Calculated properties

[r2SCAN] Sn2CO2, 2D slab, biaxial strain ε_∥ = +3%: ionization energy = 7.2 eV
[PET-MAD-S 1.6 (machine-learned potential)] BiSbO4 [Cmmm]: bulk modulus = 150 GPa